Simulation summary

the Y2HfO5 (110) surface (space group Cmcm) was studied in r²SCAN, where its γ_surf equals 0.89 J/m^2. Within r²SCAN, the Ga3AlN4 (110) surface (space group Pmn2_1) is found to have a γ_surf of 1.98 J/m^2. Within r²SCAN, the B2 MnZn (210) surface (space group Pm-3m) is found to have a γ_surf of 1.62 J/m^2. Within r²SCAN, the Tb2Rh3Ga5 (011) surface (space group Ibam) is found to have a γ_surf of 1.46 J/m^2. The (01-12) surface of CoF3 (space group R-3c) was studied in r²SCAN (remark: may be polar), where its γ_surf equals 0.74 J/m^2. Within r²SCAN, the (221) surface of La3ThH8 (space group Pm-3m) is found to have a γ_surf of 0.97 J/m^2. Within PBEsol, the (10-1) surface of Fe7Al12 (space group P-1) is found to have a γ_surf of 1.96 J/m^2. Within r²SCAN, the (110) surface of NaFe4B4 (space group P42/n) is found to have a γ_surf of 1.72 J/m^2. The (0001) surface of InGeSe3 (space group R-3) was studied in r2SCAN+rVV10, where its γ_surf equals 0.14 J/m^2. the SmRhSn (10-11) surface (space group P-62m) was studied in r²SCAN, where its γ_surf equals 1.27 J/m^2. Within r²SCAN, the (010) surface of HfVO4 (space group P2/c) is found to have a γ_surf of 0.99 J/m^2. Within r²SCAN, the LiSi2P3 (101) surface (space group Cc) is found to have a γ_surf of 0.80 J/m^2.